{"compound": "In1 Sb1 Te3", "space_group": "P21/m, #11", "method": "PET-OMAD-S (machine-learned potential)", "E_form [eV per atom]": -0.18}
{"compound": "Ag3 Al2 Ga1 O6", "space_group": "C2/m, #12", "method": "r2SCAN meta-GGA", "highest Γ-point phonon frequency of the simulation cell [1/cm]": 698.0, "mixing energy relative to AgAlO2 and AgGaO2 in the R-3m structure [meV per atom]": 4.311}
{"compound": "Cu1 Ru1 Ti2", "space_group": "Fm-3m, #225", "method": "optB88-vdW", "density of states within about 0.2 eV of the Fermi energy [states/eV per atom]": 0.828, "Fermi velocity averaged over the Fermi surface [10⁵ m/s]": 3.031}
{"compound": "Pt1 S3 Se3 Sn2", "space_group": "Cm, #8", "system": "pressurized to 3 GPa", "method": "HSE06 hybrid DFT", "computed bandgap [eV]": 1.12}
{"compound": "Ba2 Ca1 Mg6 Sb6", "space_group": "P-31m, #162", "method": "PET-OMat-S (machine-learned potential)", "isotropic shear modulus μ (Hill approximation) [GPa]": 23.65, "modulus of elasticity (Hill average) [GPa]": 58.43, "highest Γ-point phonon frequency of the simulation cell [1/cm]": 241.3, "mixing energy relative to CaMg2Sb2 and BaMg2Sb2 in the P-3m1 structure [meV per atom]": 14.29, "νH": 0.235, "aggregate compressional wave velocity VP [km s⁻¹]": 4.062}
{"compound": "CsPbBiBr6", "space_group": "P312", "method": "DFT (PBEsol)", "electron effective mass m* [m₀]": 0.63}
{"compound": "InMnGaF6", "space_group": "P312", "system": "-1.5% biaxial strain in the (0001) plane", "method": "PBEsol+U", "maximum site-projected spin moment [μB]": 4.680}
{"compound": "Ga1 Si5", "space_group": "P-6m2, #187", "method": "r2SCAN+SOC", "density of states within about 0.2 eV of the Fermi energy [states/eV per atom]": 0.399}
{"compound": "Ga5 In1 P1 Sb5", "space_group": "P3m1, #156", "method": "DFT (PBEsol)", "lowest zone-centre optic mode frequency (negative when imaginary) [1/cm]": 26.10, "mean phonon thermal conductivity κph at a temperature of 300 K [W m-1 K-1]": 6.628, "phonon thermal conductivity perpendicular to the c-axis at 300 K [W m-1 K-1]": 7.958, "Tr(κL)/3 at 300 K with zero isotopic mass variance [W m-1 K-1]": 6.702}
{"compound": "Al1 Mn1 Pt1 Rh1", "space_group": "F-43m, #216", "system": "with the lattice vectors of MnCoPtAl", "method": "HSE06 hybrid DFT", "lowest zone-centre optic mode frequency (negative when imaginary) [1/cm]": 176.6}
{"compound": "Co1 V1", "space_group": "Pm-3m, #221", "method": "DFT (PBEsol)", "remark": "without LO-TO splitting", "highest-frequency Γ mode without LO–TO splitting [1/cm]": 204}
{"compound": "Hf2 N2 Se1", "space_group": "Immm, #71", "method": "DFT (PBEsol)", "volume [Å^3/atom]": 17.1}
{"compound": "S5 Se1 Zr3", "space_group": "Cm, #8", "method": "HSEsol", "computed direct band gap [eV]": 1.581}
{"compound": "ordered Ba0.5Sr0.5AlGaO4", "space_group": "P-3, #147", "system": "+0.5% equibiaxial strain in (0001)", "method": "r2SCAN meta-GGA", "(0001) out-of-plane strain [%]": -0.390}
{"compound": "Cu1 In2 Nb1", "space_group": "P4/mmm, #123", "method": "r2SCAN meta-GGA", "intrinsic resistivity at 300 K [uOhm cm]": 9.6}
{"compound": "HgZn3Te4", "space_group": "P3m1", "method": "PET-OMAD-S (machine-learned potential)", "bulk modulus B [GPa]": 46}